hybrid DFT (HSE06) predicts that the (110) surface of Ba2HoNbO6 (space group Fm-3m) (8.9 Å film) has an electron affinity χ of 2.7 eV.

BLYP predicts that the (100) surface of K3VO4 (space group I-42m) (13.9 Å film) has an electron affinity χ of 1.2 eV.

hybrid DFT (HSE06) gives the (11-20) facet of Br6GeSbTl (space group P312) (d_slab = 14.3 Å) an electron affinity χ of 3.5 eV.

DFT (r2SCAN) gives the (0 1 0) facet of AsGaInN (space group Cm) (d_slab = 9.2 Å) an electron affinity χ of 4.5 eV.

HSE12 gives a sheet of InGeTe (space group R-3m) (2 layers) an electron affinity χ of 4.7 eV.

r²SCAN+D3(BJ) gives a two-dimensional crystal of I6SnSr2 (space group C2/m) (1 ML) an electron affinity χ of 3.5 eV.

HISS predicts that the (0 1 0) facet of monoclinic Ba2BiO6Sb (d_slab = 6.0 Å) has an electron affinity χ of 2.3 eV.

vdW-DF2 gives the (0 0 1) facet of cotunnite-type manganese(II) fluoride (space group Pnma) (d_slab = 10.3 Å) (remark: not the ground state) an electron affinity χ of 4.2 eV.

r²SCAN+D3(BJ) gives a two-dimensional crystal of GeSSe3Sn (space group P21/m) (1 ML) an electron affinity χ of 5.6 eV.

DFT (r2SCAN) predicts that the (11-20) facet of AlGeO3 (space group P-31m) (d_slab = 7.3 Å) has an electron affinity χ of 4.6 eV.

DFT (r2SCAN) gives the (11-20) facet of O6Rh2Sr (space group P-31m) (d_slab = 10.4 Å) an electron affinity χ of 5.7 eV.

DFT (LDA) gives a two-dimensional crystal of PtSSe3Zr (space group Pm) (3L) (remark: doubtful) an electron affinity χ of 5.1 eV.